DFT results

| Crystal | Symmetry | Theory | Result |
|---|---|---|---|
| C7H6N4S | P-1 | r2SCAN+rVV10 | occupation n_3p per S atom 3.4; centre of gravity of the occupied S 3p states with respect to the top of the valence band -4.07 eV |
| Ce2Zn3Ge6 | Cmcm, no. 63 | r²SCAN | occupation n_4s per Ge atom 1.4; DOS-weighted average of E − E_F over occupied Ge 4s states -8.78 eV; occupation n_4p per Ge atom 3.0; DOS-weighted average of E − E_F over occupied Ge 4p states -3.25 eV |
| Ba2As6O11 | P1, no. 1 | r²SCAN | occupation n_2p per O atom 5.0; centre of gravity of the occupied O 2p states with respect to the top of the valence band -3.13 eV |
| Mg4IrPd3 | P4/mmm, no. 123 | r²SCAN | occupation n_5d per Ir atom 8.7; DOS-weighted average of E − E_F over occupied Ir 5d states -2.02 eV; occupation n_4d per Pd atom 9.6; DOS-weighted average of E − E_F over occupied Pd 4d states -3.20 eV |
| La3RuAl | P-1, no. 2 | r²SCAN | occupation n_3p per Al atom 2.1; DOS-weighted average of E − E_F over occupied Al 3p states -1.56 eV |
| Y8C3NSe3 | R-3m, no. 166 | r²SCAN | occupation n_4p per Se atom 4.6; DOS-weighted average of E − E_F over occupied Se 4p states -4.26 eV |
| Sr3Pd2Zn4 | C2/m, no. 12 | r²SCAN | occupation n_4d per Pd atom 9.7; DOS-weighted average of E − E_F over occupied Pd 4d states -2.84 eV; occupation n_3d per Zn atom 10; DOS-weighted average of E − E_F over occupied Zn 3d states -7.44 eV |
| monoclinic aluminium niobate | - | r²SCAN | occupation n_3p per Al atom 0.6; centre of gravity of the occupied Al 3p states with respect to the top of the valence band -3.81 eV; occupation n_4d per Nb atom 2.5; centre of gravity of the occupied Nb 4d states with respect to the top of the valence band -3.83 eV; occupation n_2p per O atom 4.9; centre of gravity of the occupied O 2p states with respect to the top of the valence band -2.56 eV |